{"compound": "francium yttrium indium bromide (Fr2YInBr6)", "space_group": "Fm-3m, No. 225", "method": "r2SCAN+rVV10", "Br NQR frequency ν_NQR (highest line) [MHz]": 35.6}
{"compound": "intermetallic VW2Mo", "space_group": "F-43m, No. 216", "method": "DFT (r2SCAN)", "450 nm reflectance [%]": 55, "550 nm reflectance [%]": 55, "633 nm reflectance [%]": 59, "650 nm reflectance [%]": 59}